Simulation summary

- LaCr2Si2 [I4/mmm]: HSE06 hybrid DFT (remark: not the ground state) mean density of states in a window of roughly ±0.2 eV centred on EF 0.276 states/eV per atom, largest local spin magnetic moment μ_spin 3.166 μ_B